Calculated properties

SevenNet-l3i5 (machine-learned potential) gives Ag7Cu5Sn3Sb in Pmm2 a lowest zone-center optical phonon frequency (negative if imaginary) of 20.01 1/cm. PBE+D3(BJ) predicts that Ti2CO2 in I-4m2, tetragonal has a lowest zone-center optical phonon frequency (negative if imaginary) of 170.0 1/cm. GGA-PBE gives WC-type molybdenum mononitride a lowest zone-center optical phonon frequency (negative if imaginary) of 473.7 1/cm. GGA-PBE gives Be12Ni in I4/mmm a lowest zone-center optical phonon frequency (negative if imaginary) of 110.5 1/cm. PET-OMat-S (machine-learned potential) predicts that W2LaNaSe8 in I-4, tetragonal has a lowest zone-center optical phonon frequency (negative if imaginary) of 21.33 1/cm. rigid-ion Morse (force field) predicts that aluminium oxide in R3m, rhombohedral has a lowest zone-center optical phonon frequency (negative if imaginary) of 200.4 1/cm. PET-OMAD-S (machine-learned potential) predicts that AlInAsSb in R3m, rhombohedral (-1.5% uniaxial deformation along [0001]) has a lowest zone-center optical phonon frequency (negative if imaginary) of 41.67 1/cm. SevenNet-0 (machine-learned potential) predicts that Co12TaNb3 in R-3m, rhombohedral has a lowest zone-center optical phonon frequency (negative if imaginary) of 65.53 1/cm. PET-OMat-S (machine-learned potential) gives IrPt3Al6 in P3m1 a lowest zone-center optical phonon frequency (negative if imaginary) of 65.83 1/cm. PET-OMAD-S (machine-learned potential) gives MoCr3O12 in R-3, rhombohedral a lowest zone-center optical phonon frequency (negative if imaginary) of -525.6 1/cm. GGA-PBE predicts that a sheet of AgP2BiSe6 has a lowest zone-center optical phonon frequency (negative if imaginary) of 15.63 1/cm. GGA-PBE gives Ti2SiGe in Pmmm, orthorhombic a lowest zone-center optical phonon frequency (negative if imaginary) of 83.96 1/cm. PET-MAD-S 1.6 (machine-learned potential) gives cubic potassium hexachlorostannate(IV) (+2.25% (001) biaxial strain) a lowest zone-center optical phonon frequency (negative if imaginary) of -41.01 1/cm. GGA-PBEsol predicts that Sn2GeC in P-4m2, tetragonal has a lowest zone-center optical phonon frequency (negative if imaginary) of 69.34 1/cm. Tersoff (force field) predicts that SiGe in P3m1, trigonal (-2% uniaxial deformation along [0001]) has a lowest zone-center optical phonon frequency (negative if imaginary) of 100.9 1/cm. MACE-MPA-0 (machine-learned potential) predicts that a two-dimensional structure of In2SeS has a lowest zone-center optical phonon frequency (negative if imaginary) of 43.97 1/cm. LDA predicts that Mg3S2Se in P-3m1, trigonal (+1% (11-20) biaxial strain) has a lowest zone-center optical phonon frequency (negative if imaginary) of 109.5 1/cm and a ⟨ε_∞⟩ of 5.894. PET-OMat-S (machine-learned potential) predicts that CuPdLa2Si4 in Amm2, orthorhombic has a lowest zone-center optical phonon frequency (negative if imaginary) of 50.67 1/cm. SevenNet-0 (machine-learned potential) predicts that Nb2Ta2HfC5 in R3m, rhombohedral has a lowest zone-center optical phonon frequency (negative if imaginary) of 73.46 1/cm. GFN1-xTB (tight binding) gives Ga4P2AsSb in R3m, rhombohedral a lowest zone-center optical phonon frequency (negative if imaginary) of 27.16 1/cm. GGA-PBEsol gives dhcp cobalt metal a lowest zone-center optical phonon frequency (negative if imaginary) of 117.0 1/cm. PET-OMat-S (machine-learned potential) predicts that WTiO5 in Amm2, orthorhombic has a lowest zone-center optical phonon frequency (negative if imaginary) of -362.9 1/cm. PET-OMat-S (machine-learned potential) predicts that SnEuN2 in P3m1, trigonal has a lowest zone-center optical phonon frequency (negative if imaginary) of 76.96 1/cm. GGA-PBEsol predicts that A-type gadolinium(III) oxide (-4.5% uniaxial deformation along [1-100]) has a lowest zone-center optical phonon frequency (negative if imaginary) of 101.6 1/cm. GFN1-xTB (tight binding) predicts that Al2PAs in Cm, monoclinic has a lowest zone-center optical phonon frequency (negative if imaginary) of 58.02 1/cm. PBE+D3(BJ) predicts that ZB indium(III) phosphide (-3% uniaxial deformation along [110]) has a lowest zone-center optical phonon frequency (negative if imaginary) of 298.9 1/cm. SevenNet-0 (machine-learned potential) gives Al5Co2Ru3 in P2/m, monoclinic a lowest zone-center optical phonon frequency (negative if imaginary) of 92.52 1/cm. r²SCAN gives Rh3Hf in Pm-3m, cubic (-1.2% (001) biaxial strain) a lowest zone-center optical phonon frequency (negative if imaginary) of 131.7 1/cm. SevenNet-0 (machine-learned potential) predicts that WCuKCl6 in F-43m, cubic has a lowest zone-center optical phonon frequency (negative if imaginary) of -85.65 1/cm. GGA-PBEsol gives AlAg2Li in Fm-3m, cubic a lowest zone-center optical phonon frequency (negative if imaginary) of 106.0 1/cm. SevenNet-0 (machine-learned potential) gives MgMn2F6 in P-3m1, trigonal (remark: not the ground state) a lowest zone-center optical phonon frequency (negative if imaginary) of 101.6 1/cm. GGA-PBEsol gives brookite titania a lowest zone-center optical phonon frequency (negative if imaginary) of 122.7 1/cm, a ⟨ε_∞⟩ of 7.154 and an isotropically averaged refractive index n(λ → ∞) of 2.675. In experiments on it, the refractive index is 2.7 (brookite). In experiments on TiO2 (rutile, P42/mnm), the electronic permittivity is 7 (single crystal, direction not clearly stated).